| compound | symmetry | case | method | remark | magnetization M [μ_B/atom] |
|---|---|---|---|---|---|
| Cu2MnRb2Te4 | - | slab model of the (110) surface, with a thickness of about 8 Å, orientation given in the ordered crystal's own axes | HSE06 hybrid DFT | - | 0.33 |
| Co3PtPd | R3m | - | DFT (PBEsol) | - | 1.18 |
| CoTeO3 | Pnma | - | N12 | not the ground state | 0.60 |
| hollandite-type MnO2 | - | - | DFT (PBEsol) | not the ground state | 1.00 |
| NpSe3 | P21/m | - | HSE06+D3(BJ) | - | 0.75 |
| cubic AlCoHfIr | F-43m, #216 | (110) surface plane, film 4.3 angstroms in thickness | HISS | - | 0.20 |
| hexagonal CdEuSn | P63mc, #186 | (10-10) surface plane, film 16.9 angstroms in thickness | r2SCAN meta-GGA | - | 2.39 |
| tetragonal Fe2Si | P4/mmm, #123 | (101) surface plane, film 10.5 angstroms in thickness | r2SCAN meta-GGA | - | 1.17 |
| monoclinic Cr3Rh7 | C2/m, #12 | (100) surface plane, film 13.2 angstroms in thickness | vdW-DF-cx | not the ground state | 0.50 |
| LiMnPt2Sn2 | P-4m2 | - | DFT (PBEsol) | - | 0.60 |
| orthorhombic CaO3Rh | Cmcm, #63 | - | DFT (PBEsol) | - | 0.19 |
| cubic CrMnTiV | F-43m, #216 | (110) surface plane, film 6.2 angstroms in thickness | DFT (PBEsol) | doubtful | 0.43 |